DFT results

## LaPtPb in P63/mmc
DFT-r2SCAN results
density: 11.79 g/cm³
decomposition energy ΔEd (compound minus competing phases): 105 meV/atom
cohesive energy (E_coh): 5.05 eV atom⁻¹
DOS(EF): 0.48 per eV per atom

## Zr5IrC3 in P4/mmm
DFT-r2SCAN results
volume: 15.4 Å³ per atom

## Cs2InAlH6 in Fm-3m
DFT-HSE06 results
calculated direct band gap: 2.01 eV

## ZrVSb in P4/nmm
DFT-r2SCAN results
density: 7.56 g/cm³
decomposition energy ΔEd (compound minus competing phases): 55 meV/atom
cohesive energy (E_coh): 4.83 eV atom⁻¹
DOS(EF): 0.67 per eV per atom

## Mg(N3)2 in Fd-3m
DFT-HSE06 results
calculated VBM–CBM gap: 5.74 eV

## Ga2AlTe3 in Cm
r2SCAN+rVV10 results
volume: 30.9 Å³ per atom

## K2NiPdF6 in P4/mbm
r2SCAN+U fit to orders, Monte Carlo results
antiferromagnetic ordering temperature T_N by total-energy mapping: 493 K

## B9O in Cmcm
DFT-r2SCAN results
net magnetic moment μ: 0.00 μ_B/atom